First-principles data

interstitial O2 in amorphous InGaZnO_x (In:Ga:Zn = 1:3:2), charge 0, as a triplet O2 molecule, with O bonded to no metal, and O bonded to no metal by DFT-r2SCAN (remark: a learned potential made the glass) -> internuclear separation of the bonded O–O pair 1.213 angstrom, highest harmonic vibrational frequency of the defect atoms (host fixed) 1500 cm⁻¹, mean q_Bader of that O -0.09 e
interstitial O2 in amorphous InGaZnO_x (In:Ga:Zn = 5:1:6), charge -2, as a peroxide ion, with O bonded to Zn at 2.07 Å, In at 2.29 Å, Zn at 2.44 Å, and O bonded to In at 2.15 Å, In at 2.23 Å, In at 2.56 Å by DFT-r2SCAN (remark: a learned potential made the glass) -> internuclear separation of the bonded O–O pair 1.517 angstrom, highest harmonic vibrational frequency of the defect atoms (host fixed) 840 cm⁻¹, mean q_Bader of that O -0.72 e